## HfCo5 (Cmmm)
PBEsol results
longitudinal acoustic velocity (polycrystalline average): 5.501 km s⁻¹
speed of sound (shear waves, polycrystal): 2.930 km s⁻¹
elastic Debye temperature θ_D: 428.9 K

## Mg2Y3Ga (P-3m1)
SevenNet-l3i5 (machine-learned potential) results
polycrystalline shear modulus in the Voigt-Reuss-Hill approximation: 17.79 GPa
modulus of elasticity (Hill average): 47.51 GPa
elastic stiffness coefficient c11: 78.71 GPa
elastic stiffness coefficient c12: 38.60 GPa
elastic stiffness coefficient c13: 27.26 GPa
elastic stiffness coefficient c33: 88.75 GPa